Compound  Symmetry  Method  Remark  Result
Rb3NpF8  I4/mmm  r2SCAN+U  -  absolute local spin moment on Np including SOC 1.69 Bohr magnetons; net spin moment μS from a spin-orbit calculation 1.88 μB per formula unit
La-Au-Bi compound LaAu10Bi  Pmmm  r2SCAN  -  resistivity–mean free path product along the worst axis 26.0 ×10⁻¹⁶ Ω m²
BCNiZr  P4/nmm  r2SCAN  -  unscreened intraband plasma energy 4.72 eV; minimum Drude plasma frequency over polarization directions 4.23 eV; lowest plasmon energy ħω_pl 13.39 eV; plasmonic quality factor −ε1/ε2 at 633 nm 0.11; solar absorptance of an opaque sample 45 %; visible light transmittance of a 10 nm film 30 %
Sc-Ni-Al compound Sc2Ni3Al9  C2/c  r2SCAN  metallic, and in good metals electrons carry most of the heat  Pugh's ratio B/G 1.38; speed of sound (longitudinal) 7.61 km s⁻¹; shear-wave speed cs 4.62 km s⁻¹; average elastic wave velocity vm 5.10 km s⁻¹; characteristic Debye temperature Θ 618 K; amorphous limit of the lattice thermal conductivity 1.6 W m⁻¹ K⁻¹